Simulation summary

| crystal | space group | theory | colour CIELAB (L*) | colour CIELAB (a*) | colour CIELAB (b*) | colour CIELAB (C*) |
|---|---|---|---|---|---|---|
| Ti2 Y1 | Cmcm | r²SCAN | 79 | 2 | -1 | 2 |
| In1 Ti2 Zn1 | P4/mmm | r²SCAN | 76 | 0.00 | 0.00 | 1 |
| Ge2 Mg8 Rh1 | C2/m | r²SCAN | 81 | 1 | -4 | 4 |
| Ti5NbAl4 | P4/mmm | r²SCAN | 80 | 0.00 | 3 | 3 |
| Ag1 La1 | Pnma | r²SCAN | 79 | 3 | 8 | 9 |
| Sc4TaN5 | Immm | r²SCAN | 56 | 27 | 20 | 34 |
| Al1 Pt4 Sc2 Si1 | Amm2 | r²SCAN | 75 | -1 | 0.00 | 1 |
| Ru3 V2 Zn1 | P4/mmm | r²SCAN | 85 | 0.00 | 1 | 1 |
| In1 Pd9 Sn2 | P4/mmm | r²SCAN | 85 | 1 | 3 | 3 |
| Ga7 In2 | P-31m | r²SCAN | 92 | -2 | -3 | 4 |
| Y2PdCu2 | C2/m | r²SCAN | 78 | 4 | 6 | 7 |
| Bi2 Ca1 Pd3 | C2/m | r²SCAN | 75 | 2 | 1 | 2 |
| La1 Ni1 Pd1 Si2 | I-4m2 | r²SCAN | 70 | 1 | -2 | 2 |
| PdSe2 | R-3m | r2SCAN+rVV10 | 81 | -2 | -3 | 3 |
| Ga3 Nb2 Ru1 | P63/mmc | r²SCAN | 77 | 1 | 1 | 1 |
| Au1 In1 La2 Ru1 | P21/m | r²SCAN | 79 | 1 | 1 | 2 |
| Ag1 Pd14 Sb1 | P4/mmm | r²SCAN | 85 | 0.00 | 4 | 4 |
| Heusler ErCu2In | - | r²SCAN | 77 | -6 | 8 | 10 |
| Fe1 Mn1 Rh1 Si1 | F-43m | r²SCAN | 76 | -1 | -1 | 2 |
| Ba1 Cu1 Pt2 Zn4 | R-3m | r²SCAN | 86 | 0.00 | 10 | 10 |
| Pd1 Ru1 Si2 Y1 | I-4m2 | r²SCAN | 79 | 3 | 15 | 15 |
| Ba3 In1 Rh1 | C2/m | r²SCAN | 74 | -3 | 0.00 | 3 |
| Y3ScMg4 | P4/mmm | r²SCAN | 78 | 1 | -1 | 2 |
| Mg5 Pt6 Rh1 | Immm | r²SCAN | 83 | 0.00 | 2 | 2 |